DFT results

monoclinic Nb9Ni2Pt16 [C2/m], far configuration by HSE06 (remark: doubtful: it includes the strain energy of another functional's geometry) => defect pairing energy (negative when pairing is favourable) 0.005 eV
monoclinic ordered Hf1.5Zr6.5WP9 [C2], closely spaced impurity pair by HSE06 (remark: doubtful: it includes the strain energy of another functional's geometry) => defect pairing energy (negative when pairing is favourable) -0.150 eV